When YBi7S12 [P21/m] is calculated with r2SCAN+rVV10, the net magnetic moment is 0.00 μB per atom.
When ZnV7O17 [P-1] is calculated with r2SCAN+U (remark: the magnetic order is undecided), the net magnetic moment is 0.12 μB per atom.